First-principles data

ZnGaAlSe$_{4}$ in I$\bar{4}$ by r²SCAN => average electron effective mass 0.19 m₀
In$_{4}$BrClI$_{2}$ in Cm, pressurized to 1.5 GPa by WC => cell volume per atom 30.2 A^3/atom
Hf$_{2}$P in P$\bar{6}$2m, under biaxial strain of +3% in the (0001) plane by GGA-PBEsol => cell volume per atom 17.8 A^3/atom
SnNiBr$_{4}$, two-dimensional crystal by HSE03 => electron affinity χ 4.23 eV